Computed values

Task: estimate the PBEsol on HSE06 geometries result for an O vacancy (charge -2; 5.6 Å into the amorphous Hf0.5Zr0.5O2 from the interface; nearest its centre are Zr at 1.9 Å, Zr at 2.1 Å and O at 2.2 Å) in a stack of all-amorphous Hf0.5Zr0.5O2-on-SiO2 stack (remark: atoms' shifts narrowly missed their lab check; one small model of the interface; includes a wider rearrangement of the stack).
Answer: defect-induced initial-state Zr 3d core-level shift for one atom 1.9 Å from the defect center -0.95 eV, defect-induced initial-state Zr 3d core-level shift for one atom 2.1 Å from the defect center -0.91 eV, defect-induced initial-state O 1s core-level shift for one atom 2.2 Å from the defect center -0.25 eV, defect-induced initial-state O 1s core-level shift for one atom 2.5 Å from the defect center -0.41 eV, defect-induced initial-state Zr 3d core-level shift for one atom 2.6 Å from the defect center -0.69 eV and initial-state O 1s core-electron binding energy shift (ΔCEBE) induced by the defect on one atom lying 2.7 Å from its centre, the lower in value of 2 classes at that radius -0.43 eV